According to DFT (PBEsol), gadolinium copper silver oxide (Gd3Cu2AgO6) (C2/m) has an average distance between Cu and its 2 nearest neighbours of 1.811 Å and an average distance between Ag and its 2 nearest neighbours of 1.988 Å.
At the DFT (PBEsol) level, gadolinium copper silver oxide (Gd3CuAg2O6) (C2/m) shows an average distance between Cu and its 2 nearest neighbours of 1.830 Å and an average distance between Ag and its 2 nearest neighbours of 2.008 Å.